{"formula": "CH3C(C)OH/Rh(211) adsorption system", "xc": "rev-vdW-DF2", "Bader charge on the adsorbate (net) [e]": -0.25, "ΔΦ_ads at an area of 1.07 nm² per adsorbate [eV]": -0.33, "highest adsorbate normal-mode frequency (harmonic approximation) [cm^-1]": 3101}
{"formula": "tBuCOOH adsorbed on bare monoclinic WO3(001)", "case": "0.92 intact molecules per nm²", "xc": "r2SCAN+rVV10", "Bader charge on the adsorbate (net, positive for electron loss) [e]": 0.07, "shift in the local vacuum level above the surface upon adsorption [eV]": -0.82}
{"formula": "Mo(NMe2)4 adsorbed on TiN(111), with a full layer of O in the places of the next N, and H on one O in three", "case": "1.08 intact molecules per nm²", "xc": "r2SCAN+rVV10", "remark": "an idealized termination; at best metastable, as a reacted form is lower in r2SCAN+rVV10", "Bader charge on the adsorbate (net, positive for electron loss) [e]": 0.17, "ΔWF on adsorption [eV]": -0.97}
{"formula": "CH adsorbed on Ir(111)", "xc": "rev-vdW-DF2", "Bader charge on the adsorbate (net) [e]": -0.31, "ΔΦ_ads at an area of 1.03 nm² per adsorbate [eV]": -0.23, "highest adsorbate normal-mode frequency (harmonic approximation) [cm^-1]": 3002}
{"formula": "BCl3 adsorbed on a free monolayer of WSe2", "case": "coverage 0.66 per nm², intact", "xc": "r2SCAN+rVV10", "Bader charge on the adsorbate (net, positive for electron loss) [e]": -0.02, "shift in the local vacuum level above the surface upon adsorption [eV]": 0.00}
{"formula": "Si2H6 adsorbed on the clean Ni(111) surface", "case": "1.20 intact molecules per nm²", "xc": "r2SCAN+rVV10", "remark": "partly dissociated, with a bond stretched by over 18%; at best metastable, as a reacted form is lower in r2SCAN+rVV10; some Bader basins are ill defined", "Bader charge on the adsorbate (net, positive for electron loss) [e]": 0.46}
{"formula": "CHC adsorbed on Ru(0001) with an O precoverage of 3.9 nm⁻²", "case": "supercell area of 1.02 nm²", "xc": "rev-vdW-DF2", "Bader charge on the adsorbate (net) [e]": -0.73, "adsorption-induced work function shift Δφ [eV]": -0.09, "highest adsorbate normal-mode frequency (harmonic approximation) [cm^-1]": 3064}
{"formula": "N(CH3)2 on Si-precovered (8.8 nm⁻²), Si-terminated C54-TiSi2(111)", "case": "supercell area of 1.82 nm²", "xc": "rev-vdW-DF2", "remark": "the surface itself rearranges; the search may have missed a lower arrangement of the layer", "Bader charge on the adsorbate (net) [e]": -0.81, "adsorption-induced work function shift Δφ [eV]": -0.37, "highest adsorbate normal-mode frequency (harmonic approximation) [cm^-1]": 3022}
{"formula": "TaCp2 adsorbed on Si-terminated TaSi2(10-12)", "xc": "rev-vdW-DF2", "Bader charge on the adsorbate (net) [e]": 0.37, "ΔΦ_ads at an area of 2.04 nm² per adsorbate [eV]": -0.60, "highest adsorbate normal-mode frequency (harmonic approximation) [cm^-1]": 3173}
{"formula": "adsorbed OSiO on Co/Si-terminated CoSi(100)", "xc": "rev-vdW-DF2", "Bader charge on the adsorbate (net) [e]": -1.37, "ΔΦ_ads at an area of 1.17 nm² per adsorbate [eV]": 0.25, "highest adsorbate normal-mode frequency (harmonic approximation) [cm^-1]": 782}
{"formula": "SiF2 adsorbed on H-terminated Si(111), with one H on each top Si atom", "case": "0.87 intact molecules per nm²", "xc": "r2SCAN+rVV10", "Bader charge on the adsorbate (net, positive for electron loss) [e]": -0.05, "shift in the local vacuum level above the surface upon adsorption [eV]": 0.23}
{"formula": "atomic I adsorbed on Si-terminated PtSi(011) (axes b < a < c) precovered with 3.8 CH2CHCH2 per nm²", "case": "1.58 nm² cell", "xc": "rev-vdW-DF2", "Bader charge on the adsorbate (net) [e]": -0.44, "adsorption-induced work function shift Δφ [eV]": 0.26, "highest adsorbate normal-mode frequency (harmonic approximation) [cm^-1]": 123}
{"formula": "Cl2 adsorbed on β-Si3N4(0001) with 6.0 F and 6.0 NH per nm²", "case": "coverage 0.67 per nm², intact", "xc": "r2SCAN+rVV10", "Bader charge on the adsorbate (net, positive for electron loss) [e]": 0.02, "shift in the local vacuum level above the surface upon adsorption [eV]": -0.06}
{"formula": "H2S adsorbed on the clean Mo(110) surface", "case": "0.89 intact molecules per nm²", "xc": "r2SCAN+rVV10", "remark": "at best metastable, as a reacted form is lower in r2SCAN+rVV10", "Bader charge on the adsorbate (net, positive for electron loss) [e]": -0.22, "ΔWF on adsorption [eV]": -0.60}
{"formula": "RuCp2 adsorbed on bare monoclinic HfO2(-111)", "case": "coverage 0.76 per nm², intact", "xc": "r2SCAN+rVV10", "Bader charge on the adsorbate (net, positive for electron loss) [e]": 0.04, "shift in the local vacuum level above the surface upon adsorption [eV]": -0.64}
{"formula": "OH on Mo/N-terminated β-Mo2N(001)", "xc": "rev-vdW-DF2", "Bader charge on the adsorbate (net) [e]": -0.60, "ΔΦ_ads at an area of 1.08 nm² per adsorbate [eV]": 0.03, "highest adsorbate normal-mode frequency (harmonic approximation) [cm^-1]": 3583}
{"formula": "CO2 on 4H-polytype SiC(0001) whose top Si atoms each carry one H", "case": "1.02 intact molecules per nm²", "xc": "r2SCAN+rVV10", "Bader charge on the adsorbate (net, positive for electron loss) [e]": -0.02, "shift in the local vacuum level above the surface upon adsorption [eV]": 0.00}
{"formula": "H2S adsorbed at the bare (0001) face of α-Al2O3", "case": "0.73 intact molecules per nm²", "xc": "r2SCAN+rVV10", "remark": "at best metastable, as a reacted form is lower in r2SCAN+rVV10", "Bader charge on the adsorbate (net, positive for electron loss) [e]": 0.01, "shift in the local vacuum level above the surface upon adsorption [eV]": -0.28}
{"formula": "adsorbed CHCHCHC on Al/Ni-terminated NiAl(110)", "xc": "rev-vdW-DF2", "Bader charge on the adsorbate (net) [e]": -1.97, "ΔΦ_ads at an area of 0.94 nm² per adsorbate [eV]": -0.44, "highest adsorbate normal-mode frequency (harmonic approximation) [cm^-1]": 3039}
{"formula": "CHCCCHCHC adsorbed on Ni/Si-terminated NiSi(111)", "xc": "rev-vdW-DF2", "Bader charge on the adsorbate (net) [e]": -3.93, "ΔΦ_ads at an area of 1.16 nm² per adsorbate [eV]": -0.50, "highest adsorbate normal-mode frequency (harmonic approximation) [cm^-1]": 3047}
{"formula": "adsorbed CH3C(CH3)NCCH2 on Si-terminated NiSi2(111)", "xc": "rev-vdW-DF2", "Bader charge on the adsorbate (net) [e]": -1.50, "ΔΦ_ads at an area of 1.15 nm² per adsorbate [eV]": -1.28, "highest adsorbate normal-mode frequency (harmonic approximation) [cm^-1]": 3035}
{"formula": "CF2 adsorbate on the clean (110) face of rutile-structured SnO2", "case": "0.78 intact molecules per nm²", "xc": "r2SCAN+rVV10", "remark": "electrons probably enter the slab's conduction band, so it's sensitive to the cell and method; a lower structure may have been missed; a bond of the surface opens", "Bader charge on the adsorbate (net, positive for electron loss) [e]": 1.06, "shift in the local vacuum level above the surface upon adsorption [eV]": -0.30}
{"formula": "adsorbed SiCH3 on the Mo–Si-terminated t-MoSi2(110) surface (t = tetragonal)", "xc": "rev-vdW-DF2", "Bader charge on the adsorbate (net) [e]": -0.16, "ΔΦ_ads at an area of 1.25 nm² per adsorbate [eV]": -0.25, "highest adsorbate normal-mode frequency (harmonic approximation) [cm^-1]": 3034}
{"formula": "atomic F adsorbed on fluorinated anatase TiO2(101), with 5.2 terminal F and 5.2 bridging F per nm²", "case": "adsorbate loading of 0.86 per nm²", "xc": "r2SCAN+rVV10", "Bader charge on the adsorbate (net, positive for electron loss) [e]": -0.57, "shift in the local vacuum level above the surface upon adsorption [eV]": 0.00, "absolute Hirshfeld spin moment of the adsorbate [Bohr magnetons]": 0.23}
{"formula": "Sn(NEtMe)4 adsorbed on bare Cu(111)", "case": "0.67 intact molecules per nm²", "xc": "r2SCAN+rVV10", "remark": "partly dissociated, with a bond stretched by over 18%; at best metastable, as a reacted form is lower in r2SCAN+rVV10", "Bader charge on the adsorbate (net, positive for electron loss) [e]": -0.47, "ΔWF on adsorption [eV]": -0.82}
{"formula": "SiBr2CH3 adsorbed on Si-terminated Mo3Si(110)", "xc": "rev-vdW-DF2", "Bader charge on the adsorbate (net) [e]": -0.35, "ΔΦ_ads at an area of 1.35 nm² per adsorbate [eV]": -0.13, "highest adsorbate normal-mode frequency (harmonic approximation) [cm^-1]": 3033}
{"formula": "HfCl4/InAs(110), clean surface", "case": "0.64 intact molecules per nm²", "xc": "r2SCAN+rVV10", "Bader charge on the adsorbate (net, positive for electron loss) [e]": -0.27, "shift in the local vacuum level above the surface upon adsorption [eV]": 0.47}
{"formula": "Ru(EtCp)2 adsorbed on fluorinated wurtzite ZnO(10-10), with 11.9 F per nm²", "case": "0.50 intact molecules per nm²", "xc": "r2SCAN+rVV10", "remark": "the surface is metastable, as it has a lower form; a bond of the surface opens", "Bader charge on the adsorbate (net, positive for electron loss) [e]": 0.44, "shift in the local vacuum level above the surface upon adsorption [eV]": -1.64}
{"formula": "adsorbed CH3NH on the silicon-terminated (210) surface of HfSi (indexed with b < c < a)", "xc": "rev-vdW-DF2", "Bader charge on the adsorbate (net) [e]": -0.73, "ΔΦ_ads at an area of 1.07 nm² per adsorbate [eV]": -0.52, "highest adsorbate normal-mode frequency (harmonic approximation) [cm^-1]": 3329}
{"formula": "atomic F adsorbed on hydroxylated monoclinic ZrO2(-111) (bridging OH: 4.5 nm⁻²)", "case": "adsorbate loading of 0.75 per nm²", "xc": "r2SCAN+rVV10", "remark": "a bond of the surface opens", "Bader charge on the adsorbate (net, positive for electron loss) [e]": -0.75, "shift in the local vacuum level above the surface upon adsorption [eV]": 0.29, "absolute Hirshfeld spin moment of the adsorbate [Bohr magnetons]": 0.00}
{"formula": "acetone adsorbed on diamond(100)-(2×1), with one H on each dimer atom", "case": "coverage 0.99 per nm², intact", "xc": "r2SCAN+rVV10", "Bader charge on the adsorbate (net, positive for electron loss) [e]": -0.02, "shift in the local vacuum level above the surface upon adsorption [eV]": -0.29}
{"formula": "trimethylsiloxy-functionalized α-cristobalite SiO2(101) (2.4 OSiMe3 and 2.4 OH per nm²) with adsorbed InCl3", "case": "0.61 intact molecules per nm²", "xc": "r2SCAN+rVV10", "remark": "distant slab atoms move, so it may depend on the cell's size; one of several forms of this termination", "Bader charge on the adsorbate (net, positive for electron loss) [e]": -0.04, "shift in the local vacuum level above the surface upon adsorption [eV]": 0.46}